First-principles data

Calculations on a neutral Bi-on-Se antisite in a sheet of BiSbSeTe2 (vs. pure elements, 20 atoms/cell) with MACE-MPA-0+D3(BJ) (machine-learned potential) yield a ΔE_f of 1.51 eV.